formula, symmetry, method, calculated least direct gap [eV]
monoclinic CrO₅SrV, #15, r2SCAN+U, 1.14